First-principles data

Formula	Space group	Method	Result
Ba2YIn2Bi4	C2/m, no. 12	r2SCAN+rVV10	Ba 5d PDOS at EF (states/eV/Ba atom) 0.21; Y 4d PDOS at EF (states/eV/Y atom) 0.31; In 5s PDOS at EF (states/eV/In atom) 0.26; In 5p PDOS at EF (states/eV/In atom) 0.13; Bi 6s PDOS at EF (states/eV/Bi atom) 0.016; Bi 6p PDOS at EF (states/eV/Bi atom) 0.28
Ti4C2AsTe	P-6m2	r²SCAN	Ti 3d PDOS at EF (states/eV/Ti atom) 0.69; C 2p PDOS at EF (states/eV/C atom) 0.058; As 4s PDOS at EF (states/eV/As atom) 0.008; As 4p PDOS at EF (states/eV/As atom) 0.26; Te 5s PDOS at EF (states/eV/Te atom) 0.016; Te 5p PDOS at EF (states/eV/Te atom) 0.18
La3PdAg	P-1, no. 2	r²SCAN	La 5d PDOS at EF (states/eV/La atom) 1.04; La 4f PDOS at EF (states/eV/La atom) 0.10; Pd 4d PDOS at EF (states/eV/Pd atom) 0.12; Ag 4d PDOS at EF (states/eV/Ag atom) 0.059
Zr4NbC5	I4/mmm	r²SCAN	Zr 4d PDOS at EF (states/eV/Zr atom) 0.18; Nb 4d PDOS at EF (states/eV/Nb atom) 0.40; C 2p PDOS at EF (states/eV/C atom) 0.19